PBEsol gives NbAlC (P4/nmm) (remark: without LO-TO splitting) a highest zone-center phonon of 606 cm⁻¹.